Calculated properties

Crystal & Space group & Method & Result \\
\hline
V-Ru-In compound V$_{2}$Ru$_{3}$In & P4/mmm & hybrid DFT (HSE06) & average DOS within approximately ±0.2 eV of the Fermi level 0.620 states/eV per atom; G$_{VRH}$ 95.16 GPa; E$_{VRH}$ 248.2 GPa; stiffness matrix element C11 363.9 GPa; stiffness matrix element C12 170.9 GPa; stiffness matrix element C13 147.6 GPa \\
CsMg4PAs2 & P4/mmm & vdW-DF3-opt1 & stiffness matrix element C13 12.68 GPa; stiffness matrix element C33 45.02 GPa; stiffness matrix element C44 15.40 GPa; Poisson's ratio (Voigt–Reuss–Hill average) 0.209; polycrystalline longitudinal sound velocity 4.309 km/s; polycrystalline shear wave velocity 2.613 km/s \\